{"compound": "HfFeBC", "space_group": "P4/nmm, tetragonal", "method": "PBEsol", "remark": "not the ground state; without LO-TO splitting", "highest zone-center phonon frequency [cm-1]": 1056}
{"compound": "Sb2Al5P4As3", "space_group": "R3m, rhombohedral", "method": "PET-MAD-S 1.6 (machine-learned potential)", "remark": "without LO-TO splitting", "highest zone-center phonon frequency [cm-1]": 442}
{"compound": "Mg2Al6N", "space_group": "Fm-3m, cubic", "method": "PET-MAD-S 1.6 (machine-learned potential)", "remark": "without LO-TO splitting", "highest zone-center phonon frequency [cm-1]": 317}
{"compound": "Ti5B6", "space_group": "Cmmm, orthorhombic", "method": "MACE-MPA-0 (machine-learned potential)", "remark": "without LO-TO splitting", "highest zone-center phonon frequency [cm-1]": 789}
{"compound": "ZrIrAl", "space_group": "P-62m, hexagonal", "method": "PET-MAD-S 1.6 (machine-learned potential)", "remark": "without LO-TO splitting", "highest zone-center phonon frequency [cm-1]": 349}
{"compound": "SrPdPb3", "space_group": "I4mm, tetragonal", "method": "HSE06", "remark": "without LO-TO splitting", "highest zone-center phonon frequency [cm-1]": 155}
{"compound": "NbTa3B4", "space_group": "Pmm2", "method": "MACE-MPA-0 (machine-learned potential)", "remark": "without LO-TO splitting", "highest zone-center phonon frequency [cm-1]": 571}
{"compound": "Ba3SnO4", "space_group": "Pmm2, orthorhombic", "method": "PBEsol", "remark": "without LO-TO splitting", "highest zone-center phonon frequency [cm-1]": 427}
{"compound": "Pt2Ti3Al5", "space_group": "P4/mmm", "method": "MACE-MPA-0 (machine-learned potential)", "remark": "without LO-TO splitting", "highest zone-center phonon frequency [cm-1]": 303}
{"compound": "RhCo3Ag2", "space_group": "Amm2", "method": "PET-OMat-S (machine-learned potential)", "remark": "without LO-TO splitting", "highest zone-center phonon frequency [cm-1]": 220}
{"compound": "Cd4SnSTe4", "space_group": "R-3m, rhombohedral", "method": "PET-OMAD-S (machine-learned potential)", "remark": "without LO-TO splitting", "highest zone-center phonon frequency [cm-1]": 164}
{"compound": "Pb4SSe2Te", "space_group": "F222", "method": "GFN1-xTB (tight binding)", "remark": "without LO-TO splitting", "highest zone-center phonon frequency [cm-1]": 222}
{"compound": "Ca2Co3Zn", "space_group": "R-3m, rhombohedral", "method": "SevenNet-0 (machine-learned potential)", "remark": "without LO-TO splitting", "highest zone-center phonon frequency [cm-1]": 228}
{"compound": "TiV2Cr", "space_group": "Fm-3m, cubic", "method": "MACE-MPA-0 (machine-learned potential)", "remark": "without LO-TO splitting", "highest zone-center phonon frequency [cm-1]": 235}
{"compound": "CuInSTe", "space_group": "R3m, rhombohedral", "method": "PET-OMat-S (machine-learned potential)", "remark": "without LO-TO splitting", "highest zone-center phonon frequency [cm-1]": 238}
{"compound": "MgSc2Rh", "space_group": "P4/mmm", "method": "MACE-MPA-0 (machine-learned potential)", "remark": "without LO-TO splitting", "highest zone-center phonon frequency [cm-1]": 215}
{"compound": "HgMg2Te3", "space_group": "Imm2, orthorhombic", "method": "PET-OMAD-S (machine-learned potential)", "remark": "without LO-TO splitting", "highest zone-center phonon frequency [cm-1]": 246}
{"compound": "HgZn4S4Te", "space_group": "Imm2", "method": "PET-OMat-S (machine-learned potential)", "remark": "without LO-TO splitting", "highest zone-center phonon frequency [cm-1]": 297}
{"compound": "Cs2SeI6", "space_group": "Fm-3m, cubic", "method": "PBEsol", "remark": "without LO-TO splitting", "highest zone-center phonon frequency [cm-1]": 183}
{"compound": "LaGaO", "space_group": "P4/nmm, tetragonal", "method": "MACE-MPA-0 (machine-learned potential)", "remark": "without LO-TO splitting", "highest zone-center phonon frequency [cm-1]": 429}
{"compound": "BaAuCu2", "space_group": "R-3m, rhombohedral", "method": "PBEsol", "remark": "without LO-TO splitting", "highest zone-center phonon frequency [cm-1]": 187}
{"compound": "LaRu2FeO6", "space_group": "R3, rhombohedral", "method": "PET-OMat-S (machine-learned potential)", "remark": "without LO-TO splitting", "highest zone-center phonon frequency [cm-1]": 563}
{"compound": "BiTl2FeO6", "space_group": "R3, rhombohedral", "method": "PBEsol", "remark": "not the ground state; without LO-TO splitting", "highest zone-center phonon frequency [cm-1]": 496}
{"compound": "NbMo3S4Se4", "space_group": "P-6m2, hexagonal", "method": "GFN1-xTB (tight binding)", "remark": "doubtful: it relaxed to a cell whose proportions differ from the given one's by over 8%; without LO-TO splitting", "highest zone-center phonon frequency [cm-1]": 396}
{"compound": "CCl3F3Pb", "space_group": "C2/m", "method": "rVV10", "remark": "without LO-TO splitting", "highest zone-center phonon frequency [cm-1]": 1113}
{"compound": "Ba2ZnP2", "space_group": "Cmc21", "method": "PET-OMAD-S (machine-learned potential)", "remark": "without LO-TO splitting", "highest zone-center phonon frequency [cm-1]": 280}
{"compound": "Mn3Co3Ni4", "space_group": "P3m1, trigonal", "method": "MACE-MPA-0 (machine-learned potential)", "remark": "without LO-TO splitting", "highest zone-center phonon frequency [cm-1]": 252}
{"compound": "antiperovskite Cu4N", "space_group": "Pm-3m", "method": "LDA", "remark": "without LO-TO splitting", "highest zone-center phonon frequency [cm-1]": 667}
{"compound": "V3Re2Al", "space_group": "P4/mmm, tetragonal", "method": "PBEsol", "remark": "without LO-TO splitting", "highest zone-center phonon frequency [cm-1]": 356}
{"compound": "TaCo4Si5", "space_group": "P4/mmm, tetragonal", "method": "PET-OMat-S (machine-learned potential)", "remark": "without LO-TO splitting", "highest zone-center phonon frequency [cm-1]": 379}
{"compound": "TiWMn4", "space_group": "P-3m1", "method": "PBEsol", "remark": "without LO-TO splitting", "highest zone-center phonon frequency [cm-1]": 352}
{"compound": "Mo4Ru2NiAl9", "space_group": "P4mm, tetragonal", "method": "PBEsol", "remark": "without LO-TO splitting", "highest zone-center phonon frequency [cm-1]": 426}